Simulation summary

Q: What does DFT-r2SCAN give for In2SiO3 in #51?
A: The mass density is 4.82 g cm⁻³, the E_hull (compound itself excluded from the hull) is 164 meV/atom, the energy of cohesion is 4.87 eV atom⁻¹ and the DOS at E_F is 0.07 per eV per atom.

Q: What does DFT-r2SCAN give for Mg4La3Sb5O21 in #1?
A: The mass density is 5.80 g cm⁻³, the E_hull (compound itself excluded from the hull) is 36 meV/atom and the energy of cohesion is 5.20 eV atom⁻¹.

Q: What does r2SCAN+rVV10 give for ordered ThTe0.5S0.5 in #194?
A: The mass density is 9.47 g cm⁻³, the energy of cohesion is 6.21 eV atom⁻¹ and the DOS at E_F is 0.868 per eV per atom.

Q: What does DFT-r2SCAN give for SnTiSi in #164?
A: The mass density is 5.48 g cm⁻³, the E_hull (compound itself excluded from the hull) is 293 meV/atom, the energy of cohesion is 4.44 eV atom⁻¹ and the DOS at E_F is 0.69 per eV per atom.